Simulation summary

When NaCdF3 [R3c] (-2% uniaxial strain along [11-20]) is calculated with r²SCAN, the median energy of the optical transitions is 12.88 eV, the energy relative to the unstrained cell is 1.004 meV/atom and the uniaxial stress, positive in tension is -1.071 GPa.

When Pb2ZnF6 [I4/mmm] (in the Ba2ZnF6 lattice) is calculated with HSE06+BSE, the median energy of the optical transitions is 7.719 eV.

When Ga4Al2N5P [Cm] (at p = 6 GPa) is calculated with LAK, the median energy of the optical transitions is 7.783 eV.

When HgInAsSe [R3m] (+3.38% shear strain between [1-100] and [11-20]) is calculated with HLE16 (remark: doubtful: so small a gap may close between the k-points), the median energy of the optical transitions is 2.843 eV.

When HgBrI [Cmc21] (at p = 2 GPa) is calculated with r²SCAN+D3(BJ), the median energy of the optical transitions is 5.689 eV.

When rocksalt magnesium telluride ([001] axis strained uniaxially by +0.5%) is calculated with r²SCAN, the median energy of the optical transitions is 4.882 eV.

We ran r²SCAN on Mg3CdS4 [P-43m] and found that its median energy of the optical transitions is 7.295 eV.

We ran rev-vdW-DF2 on HAlS2 [Pmn21] and found that its median energy of the optical transitions is 6.646 eV.

We ran G0W0+BSE on cubic KCdF3 [Pm-3m] (on the lattice of RbCdF3) and found that its median energy of the optical transitions is 13.19 eV.

When xenon (Xe) [Fmmm] is calculated with rVV10, the median energy of the optical transitions is 9.488 eV and the energy relative to the bcc structure is 23.06 meV/atom.

When CaBi2TiO6 [R3] (at p = 8 GPa) is calculated with r²SCAN, the median energy of the optical transitions is 6.371 eV.

When CdGeZn2O4 [P2/m] (in the CdSnZn2O4 lattice) is calculated with HSE06+BSE, the median energy of the optical transitions is 5.158 eV.